## monoclinic C₇H₆Cl₄N₂O₂ [Cc, monoclinic]
r2SCAN+rVV10 results
elastic constant C11: 20.2 GPa
elastic constant C12: 10.3 GPa
elastic constant C13: 9.4 GPa
elastic constant C22: 19.5 GPa
elastic constant C23: 7.8 GPa
elastic constant C33: 40.5 GPa

## trigonal AlGaSeS [P3m1, trigonal]
DFT-HSE06 results
computed band gap: 2.09 eV